compound; space group; system; functional; remark; result
rock-salt MgO with 2 Be for Mg in 16 formula units; -; one quasi-random cell, (001) film clamped to the lattice of VN, space group P1, pseudocubic axes a ≤ b, single domain at 0 K and fixed strain; DFT (LDA); "not checked against measurements; r2SCAN+rVV10 misses the rise in permittivity seen in real (Be,Mg)O films"; "effective out-of-plane k value over ±1 MV/cm 11.7; out-of-plane polarization change ΔP⊥ under a field of 1 MV/cm applied in the stiffer sense 0.94 μC/cm2; energy density ∫E dP on charging to 1 MV/cm in the stiffer of the two out-of-plane directions 0.47 J/cm³"
atomic Br adsorbed on hydroxylated monoclinic HfO2(-111), with 2.3 terminal OH and 2.3 bridging OH per nm²; -; adsorbate loading of 0.76 per nm²; r2SCAN+rVV10; -; "shortest adsorbate–surface Br–Hf distance 2.81 Å; shortest H···Br hydrogen-bond distance (surface O-H donor) 2.44 Å"
hydroxylated monoclinic ZrO2(-111), with 4.5 bridging OH per nm²; -; "B atom (in B2H6; bonded to 4 H, and to Zr of the surface) of reacted B2H6 (rearranged), coverage 0.75 per nm²"; r2SCAN ΔSCF on r2SCAN+rVV10 geometries; "its lab check passed, but had no case like this; other products may be lower"; binding energy Eb of the boron 1s level with respect to the vacuum level of the surface without adsorbates (calibrated to one measured line) 193.38 eV
substitutional Sc on the Al site at the 180° domain wall lying in the (10-10) plane of wurtzite AlN; -; zigzag IDB*, defect charge 0 e, 1 defect/185 Å² of domain wall, wall constrained to stay flat while moving; PBEsol on r2SCAN+rVV10 geometries; not checked against measurements; "easier-direction activation barrier for a domain-wall step across the defect 5.460 eV; energy barrier for the domain wall to step through the defect in the harder direction 5.585 eV; maximum cumulative energy rise as the domain wall passes the defect, easier direction 5.689 eV; overall energy barrier for the domain wall to pass the defect, harder direction 5.689 eV; energy barrier for moving the defect-free domain wall over the same wall area 5.594 eV"
Mo in place of one W atom 3.1 Å below the W(100) surface; -; -; r2SCAN+rVV10 on rescaled rev-vdW-DF2 geometries; the same calculation in rev-vdW-DF2 missed its lab check on pure metals; "E_f(Mo_W) with respect to solid Mo and W -0.03 eV; E_seg (vs. equivalent site 4.6 Å deep, negative when this site is preferred) 0.02 eV"
amorphous indium zinc oxide with an atomic In:Zn ratio of 1:3; -; "Zn atom (bonded to 4 O; 3.45 Å from the defect) at an O vacancy holding one H (charge +1; as H on metal; the missing O was bonded to 1 In and 3 Zn; nearest metals Zn at 1.9 Å, In at 2.1 Å, Zn at 2.3 Å, Zn at 2.8 Å and Zn at 3.2 Å)"; LAK on r2SCAN geometries; "such values missed their lab check; a learned potential made the glass"; zinc-67 quadrupolar coupling C_Q 38.7 MHz
SrPt5; P6/mmm; at the r2SCAN equilibrium geometry; LAK; -; "G/A (ballistic) across (0001) 0.658 ×10¹⁵ S/m²; G/A (ballistic) across (10-10) 0.475 ×10¹⁵ S/m²; G/A (ballistic) across (11-20) 0.485 ×10¹⁵ S/m²; G/A (ballistic) across (10-11) 0.643 ×10¹⁵ S/m²"
Mg-doped rutile TiO2 with 1 Mg replacing Ti and 1 O vacancy per 8 formula units; -; lowest-energy configuration found, (110) film epitaxially strained to MoO2, space group P1, axes of the ideal rutile cell with a ≤ b; DFT (LDA); "the same calculation in PBEsol on the r2SCAN+rVV10 structure missed its lab check; for one orientation of the dopants"; "electronic contribution to the permittivity along a 5.66; high-frequency dielectric constant along b 5.64; optical permittivity ε∞ along c 6.73"
a-Al2O3 slab with 7.2 surface OH per nm²; -; "Mo(CO)6 adsorbed on a full inhibitor layer of butyl(dimethylamino)dimethylsilane (bound by SiMe2(nBu)(NMe2) + H* → SiC6H15* + C2H7N; 2.7 per nm²), less one molecule per cell,, lateral cell area: 1.11 nm²"; r2SCAN+rVV10; "not checked against measurements; one patch of a glass that a learned potential made; the reference layer relaxed to a lower form; the slab has a lower form"; molecular adsorption energy, E(surface + molecule) − E(surface) − E(molecule) -0.47 eV
adsorbed N(CH3)3 on Al-terminated Al3Ta(110); -; -; detailed balance with unit sticking on r2SCAN+rVV10//rev-vdW-DF2; the same calculation in rev-vdW-DF2 missed its lab check on binding energies; "desorption rate constant at 200 °C, log10(k/s⁻¹) 5.2; desorption rate constant at 300 °C, log10(k/s⁻¹) 7.2; desorption rate constant at 400 °C, log10(k/s⁻¹) 8.5"
O interstitial in 1:3:6 (In:Ga:Zn) amorphous In-Ga-Zn oxide; -; at a site where it rests at charge 0 as a peroxide ion, with O bonded to Ga at 1.92 Å, Zn at 2.02 Å, and O bonded to Zn at 2.05 Å, Zn at 2.06 Å, In at 2.65 Å; HISS; "a learned potential made the glass; not checked against measurements, and a related check on crystals missed; a single hole may be bound too weakly; one site in one model"; U_eff -0.93 eV
F/NH-terminated β-Si3N4(0001) (6.0 F/nm², 6.0 NH/nm²); -; "etch step (*N)SiF3 + CHF3(g) → *N(CHF2) + SiF4(g) (CHF3 breaking the last Si-N back bond; once the site has reacted with 2 HF), lateral cell area of 1.50 nm²"; HSE06-D3(BJ)//r2SCAN+rVV10; "not checked against measurements; a better way to the gas may need less"; desorption energy (E_des) of the gas-phase product 0.30 eV
alpha-quartz silicon(IV) oxide; P3_221; H–Zr complex (H_i–Zr_Si), charge 0, spin 1/2, about C1 symmetry, nucleus: Si with 4 O at 1.61 to 1.62 Å, 4.93 Å from the atom with the most spin; PBEsol on HSE06 geometries; "this charge is never the stable one; the isotropic part lacks core polarization"; "isotropic ²⁹Si hyperfine parameter A_iso -27.0 MHz; b(²⁹Si) (A∥ = a + 2b) -0.97 MHz"
amorphous InGaZnO_x (In/Ga/Zn molar ratio 5/1/3); -; O atom (bonded to 3 In and 1 Zn at 1.95 to 2.29 Å), quenched sample no. 4, free of defects; LAK on r2SCAN geometries; "such values missed their lab check; a learned potential made the glass"; electric quadrupole coupling constant C_Q of the O-17 nucleus 1.34 MHz
bimolecular gas-phase exchange SiCl4 + BH3 → SiHCl3 + BH2Cl; -; -; ωB97X-D3(BJ); -; "Si–Cl interatomic distance for the bond that reacts in the first reactant 2.02 Å; Mayer bond order of the first reactant's reacting silicon–chlorine bond 1.25; first reactant's Hirshfeld charge on silicon 0.34 e; R_B–H (reacting bond in reactant 2) 1.20 Å; Mayer bond order (MBO) of the reactive B–H bond in the second reactant 0.98; charge on the boron centre in the second reactant by Hirshfeld partitioning 0.18 e"
gas-phase reaction Al2(CH3)4Cl2 → 2 Al(CH3)2Cl; -; -; CCSD(T)//PBE0-D3(BJ); not checked against measurements; ΔH_diss at 298 K 127.3 kJ/mol
scandium trialuminide; Pm-3m; randomly distributed N interstitials, N_defects/N_sites = 12.0/100; DFT-PBEsol; -; electronic density of states at the Fermi energy, N(EF) 0.35 states/(eV atom)
C-type scandium(III) oxide; -; Mg incorporated on the Sc sublattice (Mg_Sc), charge -1, on the Sc site with 6 O at 2.12 Å, atom: O with 3 Sc at 2.05 to 2.13 Å and 1 Mg at 2.13 Å, 2.1 Å from the defect; DFT-r2SCAN; -; "ground-state partial charge on oxygen from Bader analysis -1.41 e; defect-induced change in the Bader charge on oxygen -0.03 e"
3C-carborundum; F-43m; Fe interstitial (Fe_i), charge-neutral, N↑ − N↓ = 2; DFT-r2SCAN; -; "4th to 6th shortest Fe–Si interatomic distance 2.32 Å; bond-stretching force constant k between Fe and its 4th through 6th closest Si atoms 3.8 eV/Å²"
pseudomorphic Al0.25Ga0.75N on GaN(0001); -; "N atom (bonded to 1 H at 1.00 Å and 3 Ga at 1.95 to 1.96 Å; bonded to the added H; 1.2 Å into the GaN from the interface at the N face (000-1) of GaN) at interstitial H (charge +1; 0.2 Å into the GaN from the interface at the N face (000-1) of GaN) in a stack"; r2SCAN ΔSCF on HSE06 geometries; "atoms' shifts narrowly missed their lab check; one small model of the interface; the alloy is an ordered stand-in"; N 1s binding energy minus its average over interior sites of the GaN without the defect 1.21 eV
cation-codoped polar orthorhombic ZrO2 containing Sc (6.25% of cation sites) and Ta (6.25% of cation sites); -; σ = 0, one Zr28Sc2Ta2O64 SQS supercell, coherent polarization reversal with polar/spacer layer exchange; DFT-r2SCAN; "the same calculation in r2SCAN+rVV10 missed its lab check; another path to the same state is lower; real films switch at far lower fields"; "intrinsic coercive field from the maximum slope of the switching path, forward 11.8 MV/cm; backward-switching intrinsic Ec, from the steepest gradient of the energy–polarization path 11.3 MV/cm"
amorphous InGaZnO_x (In/Ga/Zn molar ratio 2/2/1); -; "O atom (bonded to 2 In and 1 Ga; 3.40 Å from the defect) at interstitial H (charge -1; as H on metal; nearest metals In at 1.8 Å, In at 2.1 Å, Ga at 3.3 Å, Zn at 3.4 Å and In at 3.6 Å)"; DFT-r2SCAN; "such values missed their lab check; a learned potential made the glass; usually not the lowest form at this charge"; "electric quadrupole coupling constant C_Q of the O-17 nucleus 5.62 MHz; asymmetry parameter η of the electric field gradient tensor 0.86"
amorphous In-Ga-Zn oxide (In:Ga:Zn = 2:1:1); -; "Ga atom (with a share of the trapped electrons; neighbours O at 1.86, 1.93 and 1.97 Å; nearest metal In at 2.76 Å; 3.13 Å from the defect) at interstitial H (charge -1; as a hydroxyl; nearest metals Zn at 2.5 Å, Ga at 2.8 Å, In at 2.8 Å, In at 3.0 Å and In at 3.0 Å)"; HSE06 on r2SCAN geometries; "such values missed their lab check; a learned potential made the glass; it may ionize in a larger cell; metals trap two of the electrons, and in HSE06 such forms are almost never as stable as charge +1"; "⁷¹Ga quadrupolar coupling constant C_Q -19.6 MHz; asymmetry parameter η of the electric field gradient tensor 0.63"
Al3Hf; I4/mmm; antisite–interstitial pair (Hf_Al + Al_i), lowest-energy structure identified, Al3Ti-type (D0_22) host; r2SCAN + dilute-defect thermodynamics; not checked against measurements; "Arrhenius formation energy at 300 °C at exact stoichiometry 1.93 eV; apparent defect formation energy at 300 °C, 0.2 at.% excess Al 3.67 eV; apparent defect formation energy at 300 °C, 0.2 at.% excess Hf 1.21 eV"
ScAl7N8; Cm; interstitial As, an ordered alloy; DD-RSH-CAM; "a lower state may be missing; the guest may have taken a host atom's site; this method missed its lab check"; lowest thermodynamically stable charge state -3 e
isolated neutral He–Pd diatomic system; -; lowest-energy state found, separate α and β spatial orbitals; scalar-relativistic r2SCAN; -; "excess of α over β electrons at an interatomic distance of 0.3 Å 0.00; excess of α over β electrons at an interatomic distance of 0.35 Å 0.00; excess of α over β electrons at an interatomic distance of 0.4 Å 0.00; excess of α over β electrons at an interatomic distance of 0.45 Å 0.00; excess of α over β electrons at an interatomic distance of 0.5 Å 0.00; excess of α over β electrons at an interatomic distance of 0.6 Å 0.00"
O vacancy capturing one H in amorphous Ga-Zn-O (Ga:Zn = 1:5); -; -; HSE06 (relaxed in HSE06); "a learned potential made the glass; not checked against measurements; the RPA puts such levels lower in energy; some of its traps are shallow in r2SCAN, and may ionise in a larger cell"; "σ of ε(+1/-1) over sites 0.21 eV; SD of the (+1/-1) CTL over sites, with any downhill hop taken in both charge states 0.22 eV"
Si(100)-(2×1), with one H on each dimer atom; -; "etch step (*Ge)2(*SiH)SiH + H(g) → (*Ge)2SiH2 + *SiH• (H• breaking the Si-Si dimer bond; Ge in place of two of the site's Si neighbours), 1.18 nm² cell"; r2SCAN+rVV10; "this method missed its lab check on barriers; no saddle was found; semilocal DFT tends to lower or remove radicals' barriers"; transition-state energy relative to the initial state of the path 0.00 eV
rutile TiO2; P42/mnm; Se on O's site; DD-RSH-CAM; a further charge may be stable; "highest stable defect charge state 6 e; lowest thermodynamically stable charge state 0.00 e"
the gas-phase dissociation NiCl2(thf) → NiCl(thf) + Cl; -; thf: tetrahydrofuran; PBE0-D3(BJ)//ωB97X-D3(BJ); not checked against measurements; bond cleavage energy at 0 K 3.40 eV
hafnon (hafnium(IV) silicate); -; P incorporated on the Hf sublattice (P_Hf), dopant-favourable growth limit, (Δμ_P, Δμ_Hf) = (0, -4.76) eV with respect to the elements; r2SCAN with HSE06 band edges; not checked against measurements; "energy of formation for net charge +1 with the electron chemical potential at the VBM 3.60 eV; energy of formation for net charge 0 with the electron chemical potential at the VBM 6.36 eV; energy of formation for net charge -1 with the electron chemical potential at the VBM 8.96 eV; energy of formation for net charge -2 with the electron chemical potential at the VBM 15.03 eV; energy of formation for net charge -3 with the electron chemical potential at the VBM 21.38 eV; formation energy ΔEf with the Fermi level at the center of the bandgap 5.34 eV"
the gas-phase ion-pair formation e⁻ + SeHI → SeI⁺ + H⁻ + e⁻; -; -; r2SCAN-D4//ωB97X-D3(BJ); not checked against measurements; thermodynamic energy threshold E_thr at 0 K 10.85 eV